Q: What does PBEsol give for rhombohedral CdZnSn2O6 (R3, #146)?
A: The lattice constant a is 5.415 Å, the cell parameter along the c axis is 14.41 Å, the ρ_calc is 6.957 g/cm³, the mean nearest-neighbor separation is 2.065 Å and the mean Sn–neighbor distance (6 nearest neighbors) is 2.092 Å.

Q: What does PBE+D3(BJ) give for As substituting for Se (site 1 of 2) in In3GaSe2S2 (P3m1) (1 in 8)?
A: The lattice constant a is 3.884 Å, the cell parameter along the c axis is 16.18 Å, the average nearest-neighbor distance at the 3-coordinate dopant site is 2.616 Å and the lattice volume change on a per-atom basis is -0.728 %.

Task: estimate the PBEsol result for cubic VCo2Sn (Fm-3m, #225).
Answer: lattice constant a 5.937 Å
In experiments on VCo2Sn (Fm-3m), a = 5.96 Å (L2_1 Heusler).

Q: What does PBEsol give for C substituting for N (next to 2 Mo and 4 Nb) in NbMoN2 (Pmm2) (25% C)?
A: The lattice constant a is 2.819 Å, the lattice constant b is 2.914 Å, the cell parameter along the c axis is 5.032 Å, the average nearest-neighbor distance at the 6-coordinate dopant site is 2.193 Å and the lattice volume change on a per-atom basis is 0.922 %.

Task: estimate the PBE result for a substitutional palladium atom (Pd_Pt) in Pt (substituted fraction x = 1/27).
Answer: lattice constant a 3.966 Å, average nearest-neighbor distance at the 12-coordinate dopant site 2.799 Å and lattice volume change on a per-atom basis -0.132 %

Q: What does rev-vdW-DF2 give for trigonal MoSTe (P3m1, #156)?
A: The lattice constant a is 3.349 Å and the cell parameter along the c axis is 26.35 Å.

Task: estimate the PBEsol result for nickel at the cobalt position (Ni_Co) in L21 TiCo2Sn (Ni doping level: 25%).
Answer: lattice constant a 6.009 Å, average nearest-neighbor distance at the 8-coordinate dopant site 2.601 Å and lattice volume change on a per-atom basis 0.279 %

Task: estimate the r2SCAN result for stannite Cu2CdSnSe4.
Answer: lattice constant a 5.859 Å and cell parameter along the c axis 11.46 Å
As measured, Cu2CdSnSe4 (I-42m) has a = 5.832 Å (tetragonal).

Q: What does PBEsol give for indium at the aluminum position (In_Al) (site 2 of 2) in trigonal GaAlN2 (P3m1, #156) (substituted fraction x = 1/8)?
A: The lattice constant a is 3.172 Å, the cell parameter along the c axis is 10.28 Å, the average nearest-neighbor distance at the 4-coordinate dopant site is 2.095 Å and the lattice volume change on a per-atom basis is 2.590 %.

Task: estimate the PBE result for cadmium at the aluminum position (Cd_Al) in tetragonal AlGaP2 (P-4m2, #115) (substituted fraction x = 1/8).
Answer: lattice constant a 3.911 Å, cell parameter along the c axis 5.531 Å, average nearest-neighbor distance at the 4-coordinate dopant site 2.525 Å and lattice volume change on a per-atom basis 1.270 %

Q: What does PBE give for phosphorus at the selenium position (P_Se) (site 2 of 5) in trigonal Cd3Mg3SSe5 (P3m1, #156) (substituted fraction x = 1/20)?
A: The lattice constant a is 4.271 Å, the cell parameter along the c axis is 20.91 Å, the average nearest-neighbor distance at the 4-coordinate dopant site is 2.532 Å and the lattice volume change on a per-atom basis is -0.619 %.

Task: estimate the PBEsol result for magnesium at the titanium position (Mg_Ti) in hexagonal Ti2TaAlC2 (P6_3/mmc, #194) (Mg doping level: 8.33%).
Answer: lattice constant a 3.093 Å, cell parameter along the c axis 18.65 Å, average nearest-neighbor distance at the 3-coordinate dopant site 2.235 Å and lattice volume change on a per-atom basis 0.905 %

Task: estimate the r2SCAN result for WMo3C4 (P63/mmc).
Answer: lattice constant a 5.833 Å and cell parameter along the c axis 5.704 Å

Q: What does r2SCAN give for lead at the hafnium position (Pb_Hf) in rhombohedral HfTi4N5 (R-3m, #166) (substituted fraction x = 1/4)?
A: The lattice constant a is 3.062 Å, the cell parameter along the c axis is 37.52 Å, the average nearest-neighbor distance at the 6-coordinate dopant site is 2.389 Å and the lattice volume change on a per-atom basis is 2.263 %.

Task: estimate the r2SCAN result for Cd substituting for Al in GaAl2As3 (Cm) (1 in 10).
Answer: lattice constant a 6.983 Å, lattice constant b 12.05 Å, cell parameter along the c axis 4.030 Å, average nearest-neighbor distance at the 4-coordinate dopant site 2.605 Å and lattice volume change on a per-atom basis 1.296 %

Task: estimate the PBE result for Hf substituting for Sc (site 2 of 2) in ScAl3N4 (Cm) (1 in 4).
Answer: lattice constant a 21.21 Å, lattice constant b 3.229 Å, cell parameter along the c axis 5.635 Å, average nearest-neighbor distance at the 4-coordinate dopant site 2.068 Å and lattice volume change on a per-atom basis 0.642 %